cubic Pt (Fm3̄m), substrate-free layer, 2.26 nm thick, parallel to the (111) plane, thickness of 10 atomic planes / r²SCAN on rescaled PBEsol geometries (remark: not checked against measurements) / excess energy with respect to bulk at 0 K: 0.141 eV per atom / effective surface energy γ_eff at 0 K (excess energy per nominal area): 1.68 J m-2
cubic AlNi (Pm3̄m), isolated [100] nanowire with a diameter of 0.91 nm, made, Al₈Ni₈ per period, 16 atoms in total / RPBE on rescaled r²SCAN geometries (remark: not checked against measurements) / excess energy with respect to bulk at 0 K: 0.597 eV per atom / effective surface energy γ_eff at 0 K (excess energy per nominal area): 1.80 J m-2